First-principles data

At the r²SCAN level, a Ga–vacancy defect pair (Ga_Zn–V_In) in Ga1 In1 O4 Zn1 (P2/m) (row-type Ga/Zn order, net charge -2, at the In position surrounded by 6 O between 2.15 and 2.21 Å away) (remark: such values missed their lab check, which had only other elements) shows an initial-state Ga 2p BE shift vs. pristine bulk (one atom, 1.8 Å from defect center) of -0.30 eV, an initial-state In 3d BE shift vs. pristine bulk (one atom, 2.9 Å from defect center) of -0.84 eV, a ΔE_B(In 3d) relative to the perfect crystal (initial state, mean of 2 atoms 3.6 Å from the defect centre) of -0.84 eV and a ΔE_B(In 3d) relative to the perfect crystal (initial state, mean of 2 atoms 4.4 Å from the defect centre) of -0.97 eV.

According to r²SCAN, W incorporated on the Ga sublattice (W_Ga) in β-Ga2O3 (defect charge +3, Ga site with CN = 6, host d(Ga–O) = 1.94–2.07 Å) (remark: such values missed their lab check, which had only other elements) has a gallium 2p initial-state chemical shift in binding energy, referenced to the perfect lattice and averaged over the 2 atoms in the lower-valued of 2 distinct sets lying 3.2 Å from the centre of the defect of 1.27 eV, a Ga 2p BE(defective) − BE(pristine), initial state only, 2-atom mean for the higher-valued of 2 kinds of site at 3.2 Å from the defect centre of 1.46 eV, an initial-state Ga 2p core-level binding energy shift relative to pristine bulk for an atom 3.4 Å from the defect center (3rd highest value among 3 inequivalent site types at that distance) of 1.05 eV, a Ga 2p BE(defective) − BE(pristine), initial state only, single atom, 2nd highest value of 3 kinds of site at 3.4 Å from the defect centre of 1.27 eV and a gallium 2p initial-state chemical shift in binding energy, referenced to the perfect host and averaged over the 2 atoms in the highest-valued of 3 distinct sets located 3.4 Å from the centre of the defect of 1.35 eV.

At the r²SCAN level, an O–Si defect pair (O_As–Si_Ga) in ZB GaAs (q = +2) (remark: such values missed their lab check, which had only other elements; one k-point can split like atoms by about 0.3 eV) shows an initial-state Ga 2p BE shift vs. pristine bulk (one atom, 2.6 Å from defect center) of 0.95 eV, a ΔE_B(Ga 2p) relative to the perfect crystal (initial state, mean of 2 atoms 3.8 Å from the defect centre) of 1.07 eV, a ΔE_B(Ga 2p) relative to the perfect crystal (initial state, mean of 2 atoms 3.9 Å from the defect centre) of 0.32 eV and a ΔE_B(Ga 2p) relative to the perfect crystal (initial state, mean of 2 atoms 4.1 Å from the defect centre) of 0.49 eV.

According to r²SCAN, Ge on Ga's site in wurtzite GaN (P63mc) (charge +1) (remark: such values missed their lab check, which had only other elements) has a ΔE_B(Ga 2p) relative to the perfect crystal (initial state, mean of 12 atoms 3.2 Å from the defect centre) of 0.49 eV.

According to r²SCAN, the P self-interstitial (P_i) in zinc-blende GaP (F-43m) (q = -1) (remark: such values missed their lab check, which had only other elements) has a ΔE_B(Ga 2p) relative to the perfect crystal (initial state, mean of 2 atoms 4.4 Å from the defect centre) of -0.17 eV, a ΔE_B(Ga 2p) relative to the perfect crystal (initial state, mean of 2 atoms 4.5 Å from the defect centre) of -0.21 eV and a ΔE_B(Ga 2p) relative to the perfect crystal (initial state, mean of 2 atoms 5.9 Å from the defect centre) of -0.47 eV.